We ran r²SCAN+D3(BJ)-ATM on a neutral iodine-site vacancy (V_I) in Rb4AuICl2 (P2/m) (32-atom cell, from the pure elements) (remark: doubtful: it includes the strain energy of another functional's geometry) and found that its defect formation energy is 4.1 eV.
We ran SOGGA on SrCd2(110) (Imma) (4.3 Å film) and found that its E_vac − E_F is 2.9 eV.
We ran N12 on the (100) surface of Cd2HgS3 (Cmc21) (18.6 Å film) and found that its conduction band minimum below the vacuum level is 4.4 eV.
We ran r²SCAN+D4 on Ca2LaSbO6(001) (P21/c) (8.2 Å film) (remark: doubtful: the cells may differ in a second way, such as a distortion that only some of them made, so their differences needn't come from the stated change) and found that its surface energy is 1.3 J/m^2.